NaBiZr<sub>2</sub>O<sub>6</sub> in R3, +2% biaxial strain in the (10-10) plane
functional: DFT-r2SCAN
lattice constant c: 14.70 Å
density: 6.039 g/cm³
mean distance to the nearest neighbour: 2.117 Å
shortest distance from Zr to its first shell of neighbours: 2.016 Å
longest distance from Zr to its first shell of neighbours: 2.268 Å
strain normal to the (10-10) plane: -1.252 %

ordered PbZr<sub>0.5</sub>Ti<sub>0.5</sub>O<sub>3</sub> in P4mm
functional: DFT-PBE
remark: doubtful
lattice constant c: 4.430 Å

ordered Al<sub>0.5</sub>Ga<sub>1.5</sub>O<sub>3</sub> in R3, -0.8% biaxial strain in the (10-10) plane
functional: DFT-PBEsol
lattice constant c: 13.24 Å
density: 5.906 g/cm³
mean distance to the nearest neighbour: 1.898 Å
shortest distance from O to its first shell of neighbours: 1.868 Å
longest distance from O to its first shell of neighbours: 2.108 Å
strain normal to the (10-10) plane: 0.633 %

AlB<sub>12</sub>C<sub>2</sub> in R-3m
functional: DFT-PBEsol
remark: doubtful
lattice constant c: 12.66 Å
mean distance from the Al site to its 2 nearest neighbours: 1.826 Å
measured: a = 5.63, c = 12.29 Å (rhombohedral, hexagonal axes)

In3AlO6 in R3, -1% biaxial strain in the (10-10) plane
functional: DFT (LDA)
lattice constant c: 13.79 Å
density: 6.968 g/cm³
mean distance to the nearest neighbour: 1.969 Å
shortest distance from O to its first shell of neighbours: 1.886 Å
longest distance from O to its first shell of neighbours: 2.262 Å
strain normal to the (10-10) plane: 0.876 %

Ag<sub>2</sub>CdIn<sub>2</sub>S<sub>5</sub> in P3m1
functional: PBE+D3(BJ)
remark: doubtful
lattice constant c: 35.27 Å

RhHgPb<sub>4</sub> in I422, +0.75% uniaxial strain along [100]
functional: DFT-r2SCAN
lattice constant c: 5.729 Å
density: 12.29 g/cm³
mean distance to the nearest neighbour: 3.016 Å
shortest distance from Rh to its first shell of neighbours: 2.865 Å
longest distance from Rh to its first shell of neighbours: 3.115 Å
mean transverse strain: -0.268 %

Ti<sub>3</sub>TaNb<sub>4</sub>Ru<sub>8</sub> in P4mm, +0.5% biaxial strain in the (100) plane
functional: DFT-r2SCAN
lattice constant c: 26.25 Å
density: 10.15 g/cm³
mean distance to the nearest neighbour: 2.677 Å
shortest distance from Nb to its first shell of neighbours: 2.703 Å
longest distance from Nb to its first shell of neighbours: 3.420 Å
strain normal to the (100) plane: -0.379 %

ordered Sc<sub>0.5</sub>Al<sub>0.5</sub>N in P4/mmm, +1% uniaxial strain along [100]
functional: DFT-PBEsol
lattice constant c: 4.298 Å
density: 4.153 g/cm³
mean distance to the nearest neighbour: 2.149 Å
shortest distance from Al to its first shell of neighbours: 2.149 Å
longest distance from Al to its first shell of neighbours: 2.156 Å
mean transverse strain: -0.176 %

CdVO<sub>3</sub> in Cmmm
functional: DFT-r2SCAN
remark: doubtful: two programs disagree under PBEsol
lattice constant c: 6.043 Å

TiO<sub>2</sub> in P6<sub>2</sub>22, +1% biaxial strain in the (10-10) plane
functional: DFT-PBE
lattice constant c: 6.387 Å
density: 2.178 g/cm³
mean distance to the nearest neighbour: 1.824 Å
shortest distance from O to its first shell of neighbours: 1.823 Å
longest distance from O to its first shell of neighbours: 1.828 Å
strain normal to the (10-10) plane: -1.301 %
measured: unstrained TiO2 (phase not stated): density 4.26 g/cm³ (theoretical density)

Na<sub>2</sub>BaMgPNO<sub>8</sub> in P3, +3.6% uniaxial strain along [11-20]
functional: DFT-PBE
lattice constant c: 7.230 Å
density: 3.634 g/cm³
mean distance to the nearest neighbour: 1.732 Å
shortest distance from N to its first shell of neighbours: 1.320 Å
longest distance from N to its first shell of neighbours: 1.450 Å
mean transverse strain: -1.031 %

GeO<sub>2</sub> in P4<sub>2</sub>/nmc
functional: PBE+D3(BJ)
remark: doubtful
lattice constant c: 7.583 Å

Rh<sub>2</sub>O<sub>3</sub> in R-3c, +0.75% biaxial strain in the (10-10) plane
functional: DFT-PBE
lattice constant c: 14.15 Å
density: 7.681 g/cm³
mean distance to the nearest neighbour: 2.055 Å
shortest distance from O to its first shell of neighbours: 2.055 Å
longest distance from O to its first shell of neighbours: 2.095 Å
strain normal to the (10-10) plane: -0.758 %
measured: unstrained Rh2O3 (corundum type, R-3c): a = 5.11, c = 13.82 Å; unstrained Rh2O3 (hexagonal, R-3c): density 8.2 g/cm³ (298 K)

NaBO<sub>2</sub> in P2<sub>1</sub>/c
functional: DFT-r2SCAN
remark: doubtful: two programs disagree under PBEsol
lattice constant c: 7.766 Å

ordered SrZr<sub>0.5</sub>Ti<sub>0.5</sub>O<sub>3</sub> in I4/m, +1.5% biaxial strain in the (110) plane
functional: DFT-PBE
lattice constant c: 8.279 Å
density: 5.066 g/cm³
mean distance to the nearest neighbour: 2.134 Å
shortest distance from Zr to its first shell of neighbours: 2.088 Å
longest distance from Zr to its first shell of neighbours: 2.123 Å
strain normal to the (110) plane: -0.860 %